Calculated properties

Mg3Ga4 in No. 71; DFT (r2SCAN) (remark: elastically unstable); C11 91.4 GPa; C12 40.9 GPa; C13 27.7 GPa; C22 84.3 GPa; C23 50.3 GPa; C33 87.7 GPa
ErNiSn in No. 62; DFT (r2SCAN); C11 163 GPa; C12 48.0 GPa; C13 65.5 GPa; C22 163 GPa; C23 105 GPa; C33 162 GPa
Ti3P in I-4; DFT (r2SCAN); C11 273 GPa; C12 105 GPa; C13 80.9 GPa; C33 296 GPa; C44 87.0 GPa; C66 91.9 GPa
C8H10CdK2N2 in C2/c; r2SCAN+rVV10; C11 15.2 GPa; C12 6.5 GPa; C13 9.1 GPa; C22 18.5 GPa; C23 8.1 GPa; C33 18.4 GPa
EuAgP in No. 194; DFT (r2SCAN); C11 144 GPa; C12 55.1 GPa; C13 36.9 GPa; C33 78.3 GPa; C44 37.2 GPa
YAlC in No. 63; r2SCAN+rVV10; C44 30.3 GPa; C55 93.7 GPa; C66 114 GPa
Ba3Sb2O in No. 55; r2SCAN+rVV10; C11 58.7 GPa; C12 19.5 GPa; C13 25.5 GPa; C22 54.8 GPa; C23 24.5 GPa; C33 70.0 GPa
BaSr3Ni in I4mm; r2SCAN+rVV10; C11 30.4 GPa; C12 10.0 GPa; C13 8.2 GPa; C33 21.7 GPa; C44 10.1 GPa; C66 12.0 GPa
CaCoTe2O8 in No. 65; r2SCAN+U; C11 365 GPa; C12 33.1 GPa; C13 126 GPa; C22 167 GPa; C23 67.8 GPa; C33 352 GPa
Cr2Si2O7 in No. 12; r2SCAN+U; C11 294 GPa; C12 132 GPa; C13 151 GPa; C22 272 GPa; C23 157 GPa; C33 312 GPa
Ti3MnC2As2 in No. 156; DFT (r2SCAN); C11 256 GPa; C12 115 GPa; C13 119 GPa; C33 296 GPa; C44 154 GPa; C14 4.8 GPa
Sr5TaN5 in No. 57; DFT (r2SCAN); C11 140 GPa; C12 41.3 GPa; C13 56.8 GPa; C22 147 GPa; C23 51.0 GPa; C33 132 GPa
MgPd4In in No. 65; DFT (r2SCAN); C11 199 GPa; C12 137 GPa; C13 76.4 GPa; C22 154 GPa; C23 137 GPa; C33 200 GPa
PdAu6Al2 in No. 12; DFT (r2SCAN); C46 -3.9 GPa
Zr2TiZn6 in No. 191; DFT (r2SCAN); C11 225 GPa; C12 55.0 GPa; C13 75.7 GPa; C33 147 GPa; C44 72.6 GPa
C10H10N2NaO4ReS2 in No. 2; r2SCAN+rVV10; C45 2.1 GPa; C46 -0.1 GPa; C56 -0.3 GPa